Calculated properties

1. the gas-phase dissociative ionization e⁻ + Mo(NtBu)(NMe2)2 → Mo(NMe2)2⁺ + NtBu + 2 e⁻: ωB97M-V//ωB97X-D3(BJ) (remark: not checked against measurements; a ground state's spin is unsure) 0 K thermochemical limit for the reaction 10.45 eV
2. the reaction SiH3SiHSiH3* → SiH3SiH* + SiH3* on Si-terminated IrSi(011) (axes b < a < c): harmonic transition-state theory on RPBE//rev-vdW-DF2 (remark: an adsorbate has partly split) log10 kf(200 °C) in s⁻¹ 5.6, log10 kf(300 °C) in s⁻¹ 6.7, log10 kf(400 °C) in s⁻¹ 7.5
3. reaction cyclo[CH(SiI)CHCHCHCH]* → cyclo[CH(Si)CHCHCHCH]* + I* on Si-terminated NiSi₂(111): harmonic transition-state theory on rev-vdW-DF2 (remark: this method missed its lab check on barriers) log10 kf(200 °C) in s⁻¹ 10.8, log10 kf(300 °C) in s⁻¹ 11.0, log10 kf(400 °C) in s⁻¹ 11.2, log10 of the reverse rate coefficient in s⁻¹ per surface site at 300 °C, for unit coverages of the reacting species 10.9
4. IGZO [P2/m, monoclinic], S incorporated on the O sublattice, Ga/Zn row ordering, q = 0, O site with d(Ga–O) = 1.94 Å (×1) and d(In–O) = 2.21–2.23 Å (×3): r2SCAN meta-GGA (remark: such values missed their lab check) defect-induced change in the 1s binding energy of one oxygen atom 5.2 Å from the center of the defect (initial-state model, relative to the perfect crystal) -0.17 eV, initial-state O 1s core-level binding-energy shift relative to the perfect crystal, averaged over 3 atoms 5.3 Å from the defect center -0.16 eV, defect-induced change in the 1s binding energy of one oxygen atom 5.4 Å from the center of the defect (initial-state model, relative to the perfect crystal) -0.14 eV
5. bulk Ir [Fm-3m], etch reaction Ir(s) + 3 HCOOH(g) → Ir(HCOO)3(g) + 1.5 H2(g): RPBE//r2SCAN+rVV10 (remark: only r2SCAN+rVV10 has a lab check's verdict) overall reaction energy per atom removed 3.15 eV
6. one In atom on free-standing monolayer 1H-TaS2 with one S vacancy in the upper face: r2SCAN+rVV10 on rev-vdW-DF2 geometries (remark: this method missed its lab check; noisy, as this method makes the sheet falsely magnetic) ETS − E_free atom for penetration through the sheet 1.70 eV, energy of the penetration transition state referenced to the adatom on the pristine sheet 4.74 eV
7. polar orthorhombic (Pca21) HfO₂ with Si on 6.25% of the cation sites, lattice-matched to the polar phase's (111) plane under -1% biaxial strain, own minimum-energy orientation, cation disorder from a single Hf₃₀Si₂O₆₄ SQS: r2SCAN+rVV10 (remark: not checked against measurements) shortest pseudocubic lattice parameter 4.972 angstrom, second-longest pseudocubic lattice parameter 5.011 angstrom, long-axis lattice parameter of the pseudocubic cell 5.257 angstrom
8. AlH₃(N(CH₃)₃) on the Al/Co-terminated CoAl(110) surface: r2SCAN+rVV10//rev-vdW-DF2 (remark: the same calculation in rev-vdW-DF2 missed its lab check; the slab's lower magnetic state isn't used) energy of adsorption (negative = exothermic) -3.92 eV, formation energy relative to Al(s), CH₄(g), NH₃(g) and H₂(g) -0.99 eV